Simulation summary

crystal  symmetry  system  theory  remark  conduction band minimum below the vacuum level [eV]
carborundum (SiC)  -  phosphorus incorporated on the silicon sublattice (PSi) in a sheet, 6.25% P doping  TASK  -  2.2
AsGaInN  No. 160  (11-20) facet, 9.3 Å thick film  HISS  -  4.5
AgSbSn  No. 216  (110) facet, 7.1 Å thick film  HSE06  -  4.2
Cd2Hg2STe3  R3m  (11-20) surface, 11.2 Å film  PBEsol+D3(BJ)  -  4.3
monoclinic wolframite-type CuWO4  P2/c  (010) surface, 16.6 Å film  HSEsol  not the ground state  6.5
HTe2V  No. 160  2D form, 2-layer  LDA  -  4.4
ordered Sb2Se0.5Te2.5  No. 10  2D form, layer count 1  LDA  -  4.4
CGeSi2  No. 42  (110) facet, 9.7 Å thick film  GGA-PBEsol  -  4.5
ordered In0.5GaAl0.5Se3  No. 15  (001) facet, 13.0 Å thick film  mBEEF  -  5.0
GaHgITe  -  2D form  LDA  doubtful  4.3
AuBaS3Sc  No. 11  (010) facet, 9.8 Å thick film  N12  -  3.7
ordered GeS0.4Se0.4Te0.2  No. 8  (010) facet, 5.9 Å thick film  GGA-PBEsol  -  4.2